First-principles data

| Formula | Space group | System | Functional | Remark | Substitution energy [eV] |
|---|---|---|---|---|---|
| NaCNS | Pnma, orthorhombic | P dopant on a S site, 1 in 8 | LDA | doubtful: it includes the strain energy of another functional's geometry | 2.6 |
| Ba2CaPt7Al2 | C2/m, monoclinic | Ga dopant on an Al site, 1 in 6 | optB88-vdW | doubtful: it includes the strain energy of another functional's geometry | 0.8 |
| LaCuNiGe2 | Cmme | Si substituting for Ge (5-fold site), 1 in 12 | r²SCAN | - | 0.0 |
| CsCl-type CoFe | - | Cd dopant on a Fe site, 1 in 16 | PBEsol | - | 1.0 |
| MgCdZn2S4 | P3m1, trigonal | Ag dopant on a Cd site, 1 in 4 | PBEsol | - | 1.7 |
| chalcopyrite CdSnAs2 | I-42d | Rh substituting for Sn, 1 in 8 | N12 | doubtful: it includes the strain energy of another functional's geometry | 1.1 |
| BaIr2In9 | P6/mmm | Cd substituting for In (10-fold site), 1 in 18 | r²SCAN | - | 0.1 |
| MgHgZn2S4 | I-42m, tetragonal | In dopant on a Hg site, 1 in 4 | r²SCAN+rVV10 | - | 0.2 |
| Ag17Cu3 | P1 | Li substituting for Ag (site 13 of 17), 1 in 34 | LDA | doubtful: it includes the strain energy of another functional's geometry | -0.6 |
| WMoS3Se | Pmc2_1, orthorhombic | Br dopant on a S site (site 3 of 3), 1 in 12 | PBEsol | doubtful: it includes the strain energy of another functional's geometry | 1.6 |
| SiO2 | I-42d, tetragonal | Mg dopant on a Si site, 1 in 16 | r²SCAN+rVV10 | - | 7.5 |
| Hf4TiCN4 | I4/m, tetragonal | As dopant on a N site, 1 in 16 | MACE-MPA-0 (machine-learned potential) | - | 4.7 |
| A15 Mo3Al | Pm-3n | In substituting for Al, 1 in 8 | r²SCAN+D3(BJ) | - | 1.6 |
| Mg4Ir2GeSi | P-6m2, hexagonal | Ga dopant on a Ge site, 1 in 4 | optPBE-vdW | - | 0.1 |
| Cd3ZnTe4 | Pm, monoclinic | Bi dopant on a Cd site (site 1 of 3), 1 in 12 | r²SCAN+D4 | doubtful | 2.3 |
| Ti3FeN | Cmcm | P substituting for N, 1 in 6 | WC | doubtful: it includes the strain energy of another functional's geometry | 3.5 |
| MgZn2S2Te | Imm2, orthorhombic | Li dopant on a Mg site, 1 in 5 | HSE06 | doubtful: it includes the strain energy of another functional's geometry | 0.8 |
| BaMg2Si2 | I4/mmm, tetragonal | Li dopant on a Mg site, 1 in 10 | PBEsol | - | 0.0 |
| ZrTe5 | Cmcm | Pd substituting for Zr, 1 in 6 | r²SCAN+rVV10 | - | 4.0 |
| Ti2MoCu | P4/mmm, tetragonal | Mg dopant on a Ti site, 1 in 16 | WC | doubtful: it includes the strain energy of another functional's geometry | 1.1 |
| MgBiO3 | R3, rhombohedral | Be dopant on a Mg site (site 1 of 2), 1 in 8 | LDA | doubtful: it includes the strain energy of another functional's geometry | 2.1 |
| ZrO2 | P4_2/nmc, tetragonal | Au dopant on a Zr site, 1 in 16 | HSE06 | - | 13.1 |
| Ba2TiNbO6 | Fm-3m, cubic | Pb dopant on a Ti site, 1 in 4 | PET-OMat-S (machine-learned potential) | - | 6.2 |
| Y3Ru3Zn8 | C2/m, monoclinic | Mn dopant on a Ru site (8-fold site), 1 in 6 | PBEsol | - | 0.0 |